1. triclinic C21H15NS2 in P-1: DFT-HSE06 theoretical energy gap 2.7 eV
2. tetragonal Li2BaHfS4 in I-42m: DFT-HSE06 theoretical energy gap 3.9 eV
3. monoclinic AgMo6Se6 in C2/m: r2SCAN+rVV10 theoretical energy gap 0.0 eV
4. monoclinic Ba3PbO4 in C2/m: DFT-HSE06 theoretical energy gap 3.1 eV